RbHgBr3(001) surface (C2/m), 10.2 Å slab by MS0 -> ionisation energy 6.60 eV
GeAsSe, 2D slab by HISS -> ionisation energy 5.70 eV